Calculated properties

| Formula | Case | Method | Remark | ΔRA relative to the clean boundary [fΩ m²] | AR [fΩ m²] | Average electron reflection coefficient, incident from the (1 -4 0) grain [%] | Average electron reflection coefficient, incident from the (-10 -2 7) grain [%] | Landauer G/A [×10¹⁵ S/m²] |
|---|---|---|---|---|---|---|---|---|
| interstitial C at the asymmetric 48.9° grain boundary (1 -4 0)/(-10 -2 7) (Σ51) in bcc Mo | site ranked 50 of 123 from the most stable by a learned potential, 0.81 solute atoms per nm² | PBEsol + Landauer transport | the same calculation in r2SCAN missed its lab check on pure metals' clean boundaries | 0.019 | 1.00 | 56.7 | 54.5 | 0.5558 |